Simulation summary

TASK run on Al2NiSc [Cmcm] (remark: not checked against measurements) finished: ρλ along the a axis at constant λ = 11.6 ×10⁻¹⁶ Ω m², ρ₀λ product along b (constant mean free path approximation) = 17.0 ×10⁻¹⁶ Ω m², (ρ₀λ)_c, constant mean free path = 24.7 ×10⁻¹⁶ Ω m², ρλ averaged over directions at constant λ = 16.1 ×10⁻¹⁶ Ω m²
DFT-r2SCAN run on fluorite-type LaH2 [Fm-3m], structure optimized with r2SCAN finished: ρλ at constant λ = 17.4 ×10⁻¹⁶ Ω m²
r²SCAN with spin–orbit coupling run on NaAlGe [P4/nmm], structure optimized with r2SCAN finished: ρλ along the a axis at constant λ = 76.0 ×10⁻¹⁶ Ω m², (ρ₀λ)_c, constant mean free path = 967 ×10⁻¹⁶ Ω m², ρλ product (constant mean free path, from the direction-averaged conductivity) = 110 ×10⁻¹⁶ Ω m²
DFT-HSE06 run on YZnAl [P6_3/mmc], structure optimized with r2SCAN finished: ρλ along the a axis at constant λ = 15.0 ×10⁻¹⁶ Ω m², (ρ₀λ)_c, constant mean free path = 21.7 ×10⁻¹⁶ Ω m², ρλ product (constant mean free path, from the direction-averaged conductivity) = 16.7 ×10⁻¹⁶ Ω m²
DFT-HSE06 run on Ta5Ge3 [I4/mcm], structure optimized with r2SCAN finished: ρλ along the a axis at constant λ = 33.4 ×10⁻¹⁶ Ω m², (ρ₀λ)_c, constant mean free path = 25.5 ×10⁻¹⁶ Ω m², ρλ product (constant mean free path, from the direction-averaged conductivity) = 30.3 ×10⁻¹⁶ Ω m²
DFT-HSE06 run on CoBe12 [I4/mmm], r2SCAN structure finished: ρλ along the a axis at constant λ = 21.1 ×10⁻¹⁶ Ω m², (ρ₀λ)_c, constant mean free path = 19.6 ×10⁻¹⁶ Ω m², ρλ product (constant mean free path, from the direction-averaged conductivity) = 20.6 ×10⁻¹⁶ Ω m²
DFT-PBEsol run on Y2MgGe2 [P4/mbm], structure optimized with r2SCAN finished: ρλ along the a axis at constant λ = 41.4 ×10⁻¹⁶ Ω m², (ρ₀λ)_c, constant mean free path = 21.4 ×10⁻¹⁶ Ω m², ρλ product (constant mean free path, from the direction-averaged conductivity) = 31.6 ×10⁻¹⁶ Ω m²
r²SCAN with spin–orbit coupling run on D024 TiPt3, structure optimized with r2SCAN finished: ρλ along the a axis at constant λ = 117 ×10⁻¹⁶ Ω m², (ρ₀λ)_c, constant mean free path = 53.1 ×10⁻¹⁶ Ω m², ρλ product (constant mean free path, from the direction-averaged conductivity) = 83.5 ×10⁻¹⁶ Ω m²
LAK run on PdBi [Cmc21], r2SCAN structure, axes b < a < c finished: ρλ along the a axis at constant λ = 14.5 ×10⁻¹⁶ Ω m², ρ₀λ product along b (constant mean free path approximation) = 14.2 ×10⁻¹⁶ Ω m², (ρ₀λ)_c, constant mean free path = 15.7 ×10⁻¹⁶ Ω m², ρλ product (constant mean free path, from the direction-averaged conductivity) = 14.8 ×10⁻¹⁶ Ω m²
DFT-PBEsol run on B2 AuCd (remark: not checked against measurements; the lattice has imaginary phonons at 295 K in one or more functionals) finished: ρλ at constant λ = 9.14 ×10⁻¹⁶ Ω m²
DFT-HSE06 run on Cu3SbSe4 [I-42m], r2SCAN structure (remark: its Fermi surface is small, so slight doping could change this greatly) finished: ρλ along the a axis at constant λ = 433 ×10⁻¹⁶ Ω m², (ρ₀λ)_c, constant mean free path = 513 ×10⁻¹⁶ Ω m², ρλ product (constant mean free path, from the direction-averaged conductivity) = 457 ×10⁻¹⁶ Ω m²
LAK run on SrIr2B2 [Fddd], r2SCAN-optimized geometry with lattice parameters a < b < c finished: ρλ along the a axis at constant λ = 45.5 ×10⁻¹⁶ Ω m², ρ₀λ product along b (constant mean free path approximation) = 29.5 ×10⁻¹⁶ Ω m², (ρ₀λ)_c, constant mean free path = 70.5 ×10⁻¹⁶ Ω m², ρλ product (constant mean free path, from the direction-averaged conductivity) = 42.8 ×10⁻¹⁶ Ω m²
DFT-PBEsol run on Pd2In3 [P-3m1] (remark: not checked against measurements) finished: ρλ along the a axis at constant λ = 13.0 ×10⁻¹⁶ Ω m², (ρ₀λ)_c, constant mean free path = 19.2 ×10⁻¹⁶ Ω m², ρλ averaged over directions at constant λ = 14.6 ×10⁻¹⁶ Ω m²
r²SCAN with spin–orbit coupling run on ZrBe5 [P6/mmm], structure optimized with r2SCAN finished: ρλ along the a axis at constant λ = 19.2 ×10⁻¹⁶ Ω m², (ρ₀λ)_c, constant mean free path = 20.4 ×10⁻¹⁶ Ω m², ρλ product (constant mean free path, from the direction-averaged conductivity) = 19.6 ×10⁻¹⁶ Ω m²
DFT-r2SCAN run on klockmannite CuSe, structure optimized with r2SCAN finished: ρλ along the a axis at constant λ = 17.7 ×10⁻¹⁶ Ω m², (ρ₀λ)_c, constant mean free path = 114 ×10⁻¹⁶ Ω m², ρλ product (constant mean free path, from the direction-averaged conductivity) = 24.6 ×10⁻¹⁶ Ω m²
r²SCAN with spin–orbit coupling run on Pt3O4 [Pm-3n], structure optimized with r2SCAN finished: ρλ at constant λ = 17.9 ×10⁻¹⁶ Ω m²
DFT-PBEsol run on HfIrGe [Pnma], DFT-r2SCAN optimised structure, b0 < a0 < c0 finished: ρλ along the a axis at constant λ = 22.6 ×10⁻¹⁶ Ω m², ρ₀λ product along b (constant mean free path approximation) = 20.8 ×10⁻¹⁶ Ω m², (ρ₀λ)_c, constant mean free path = 14.7 ×10⁻¹⁶ Ω m², ρλ product (constant mean free path, from the direction-averaged conductivity) = 18.7 ×10⁻¹⁶ Ω m²
DFT-r2SCAN run on Cu2Al3 [P-3m1], structure optimized with r2SCAN finished: ρλ along the a axis at constant λ = 13.3 ×10⁻¹⁶ Ω m², (ρ₀λ)_c, constant mean free path = 15.3 ×10⁻¹⁶ Ω m², ρλ product (constant mean free path, from the direction-averaged conductivity) = 13.9 ×10⁻¹⁶ Ω m²
LAK run on Y3WB7 [Cmcm], r2SCAN cell and atomic positions, with b > c > a finished: ρλ along the a axis at constant λ = 54.3 ×10⁻¹⁶ Ω m², ρ₀λ product along b (constant mean free path approximation) = 88.1 ×10⁻¹⁶ Ω m², (ρ₀λ)_c, constant mean free path = 85.5 ×10⁻¹⁶ Ω m², ρλ product (constant mean free path, from the direction-averaged conductivity) = 72.4 ×10⁻¹⁶ Ω m²
LAK run on NiCuSb2 [P-3m1] (remark: not checked against measurements) finished: ρλ along the a axis at constant λ = 10.7 ×10⁻¹⁶ Ω m², (ρ₀λ)_c, constant mean free path = 16.5 ×10⁻¹⁶ Ω m², ρλ averaged over directions at constant λ = 12.1 ×10⁻¹⁶ Ω m²
LAK run on Sr3Ag2 [R-3], structure optimized with r2SCAN finished: ρλ along the a axis at constant λ = 34.4 ×10⁻¹⁶ Ω m², (ρ₀λ)_c, constant mean free path = 24.7 ×10⁻¹⁶ Ω m², ρλ product (constant mean free path, from the direction-averaged conductivity) = 30.4 ×10⁻¹⁶ Ω m²
DFT-HSE06 run on V5SiB2 [I4/mcm], r2SCAN structure finished: ρλ along the a axis at constant λ = 18.3 ×10⁻¹⁶ Ω m², (ρ₀λ)_c, constant mean free path = 14.2 ×10⁻¹⁶ Ω m², ρλ product (constant mean free path, from the direction-averaged conductivity) = 16.7 ×10⁻¹⁶ Ω m²
DFT-PBEsol run on Y2BiO2 [I4/mmm], structure optimized with r2SCAN finished: ρλ along the a axis at constant λ = 17.8 ×10⁻¹⁶ Ω m², (ρ₀λ)_c, constant mean free path = 6500 ×10⁻¹⁶ Ω m², ρλ product (constant mean free path, from the direction-averaged conductivity) = 26.6 ×10⁻¹⁶ Ω m²
RPBE run on CsCl-type MgRh [Pm-3m] (remark: not checked against measurements) finished: ρλ at constant λ = 8.08 ×10⁻¹⁶ Ω m²
DFT-r2SCAN run on ZrGe2 [Cmcm], r2SCAN-optimized geometry with lattice parameters c < a < b finished: ρλ along the a axis at constant λ = 20.8 ×10⁻¹⁶ Ω m², ρ₀λ product along b (constant mean free path approximation) = 56.4 ×10⁻¹⁶ Ω m², (ρ₀λ)_c, constant mean free path = 18.5 ×10⁻¹⁶ Ω m², ρλ product (constant mean free path, from the direction-averaged conductivity) = 25.0 ×10⁻¹⁶ Ω m²
DFT-HSE06 run on BaZnSi [P63/mmc], r2SCAN structure finished: ρλ along the a axis at constant λ = 62.7 ×10⁻¹⁶ Ω m², (ρ₀λ)_c, constant mean free path = 146 ×10⁻¹⁶ Ω m², ρλ product (constant mean free path, from the direction-averaged conductivity) = 77.4 ×10⁻¹⁶ Ω m²
LAK run on CsCu4Se3 [P4/mmm], structure optimized with r2SCAN finished: ρλ along the a axis at constant λ = 24.2 ×10⁻¹⁶ Ω m², (ρ₀λ)_c, constant mean free path = 133 ×10⁻¹⁶ Ω m², ρλ product (constant mean free path, from the direction-averaged conductivity) = 33.3 ×10⁻¹⁶ Ω m²
DFT-HSE06 run on SrCu4As2 [R-3m], structure optimized with r2SCAN finished: ρλ along the a axis at constant λ = 43.5 ×10⁻¹⁶ Ω m², (ρ₀λ)_c, constant mean free path = 52.7 ×10⁻¹⁶ Ω m², ρλ product (constant mean free path, from the direction-averaged conductivity) = 46.2 ×10⁻¹⁶ Ω m²
DFT-HSE06 run on Y2Al3Si2 [C2/m], r2SCAN structure, axes b < c < a finished: ρλ product (constant mean free path, from the direction-averaged conductivity) = 19.9 ×10⁻¹⁶ Ω m²
r²SCAN with spin–orbit coupling run on HfOsSi [P-62m] (remark: not checked against measurements; the phonons aren't converged; the lattice has imaginary phonons at 295 K in one or more functionals) finished: ρλ along the a axis at constant λ = 37.3 ×10⁻¹⁶ Ω m², (ρ₀λ)_c, constant mean free path = 6.75 ×10⁻¹⁶ Ω m², ρλ averaged over directions at constant λ = 14.9 ×10⁻¹⁶ Ω m²
DFT-PBEsol run on β′-NbRu, structure optimized with r2SCAN (remark: the lattice has imaginary phonons at 295 K in one or more functionals) finished: ρλ along the a axis at constant λ = 5.65 ×10⁻¹⁶ Ω m², (ρ₀λ)_c, constant mean free path = 4.68 ×10⁻¹⁶ Ω m², ρλ product (constant mean free path, from the direction-averaged conductivity) = 5.28 ×10⁻¹⁶ Ω m²
DFT-r2SCAN run on IrPdB [Fdd2], r2SCAN-optimized geometry with lattice parameters c < a < b finished: ρλ along the a axis at constant λ = 14.4 ×10⁻¹⁶ Ω m², ρ₀λ product along b (constant mean free path approximation) = 25.5 ×10⁻¹⁶ Ω m², (ρ₀λ)_c, constant mean free path = 14.3 ×10⁻¹⁶ Ω m², ρλ product (constant mean free path, from the direction-averaged conductivity) = 16.8 ×10⁻¹⁶ Ω m²